crystal & case & theory & result \\
\hline
(0001)-oriented β-Si$_{3}$N$_{4}$ covered by NH$_{2}$ and NH species at respective areal densities of 6.0 and 6.0 per nm² & etch step (*N)2(*NH)SiF + HF(g) + MeOH(g) → (*N)2SiF2···*NH2 + CH3OH(g) (HF adding across the Si-N back bond (to *NH), with MeOH as the proton's relay), simulation box with 1.50 nm² in-plane area & r²SCAN+rVV10 & ZPE correction to the activation energy from the adsorbed state -0.10 eV; ZPE correction to E$_{TS}$ (referenced to the separated reactants) 0.01 eV; zero-point vibrational energy (ZPVE) correction to the coadsorption energy of the two unreacted molecules 0.11 eV; ΔZPE of reaction (isolated reactants to isolated products) 0.14 eV \\
silicon (100) surface in the 2×1 reconstruction with one hydrogen atom at each end of every dimer & etch step (*Si)2(*SiH)SiI + I2(g) → (*Si)(*SiH)SiI2 + *SiI (I2 breaking the Si-Si back bond), simulation box with 1.18 nm² in-plane area & r²SCAN+rVV10 & ZPE correction to the activation energy from the adsorbed state 0.01 eV; ZPE correction to E$_{TS}$ (referenced to the separated reactants) 0.00 eV; ΔZPE_ads (before reaction) -0.01 eV; vibrational zero-point correction to the product energy with respect to the infinitely separated reactants 0.00 eV \\